DFT results

We ran PBEsol + transition-state theory with r2SCAN vibrations on nickel monosilicide (Pnma) (Si excess of 0.2 at.%) (remark: the same calculation in r2SCAN missed its lab check on diffusion in compounds; a lower path may exist) and found that its Arrhenius activation energy of the b-axis net-transport diffusion coefficient (not the tracer one) of Si at 300 °C is 1.93 eV, its log10 D_Si (cm²/s) at 100 °C, ∥ b, net transport, not tracer is -31.7, its log10 D_Si (cm²/s) at 300 °C, ∥ b, net transport, not tracer is -22.4 and its log10 D_Si (cm²/s) at 400 °C, ∥ b, net transport, not tracer is -19.9.
When an additional O atom in a-Mo2C (one supercell, highest-energy transition state of the easiest percolating path, with Mo atoms at 1.94, 1.94 and 2.01 Å) is calculated with r²SCAN (remark: a learned potential made the glass), the imaginary vibrational frequency of O in the fixed host (lowest of three modes) is 212 cm⁻¹, the middle of the three O normal-mode frequencies in a rigid host is 577 1/cm and the vibrational frequency ν_max of O (highest of 3 modes, fixed host) is 741 1/cm.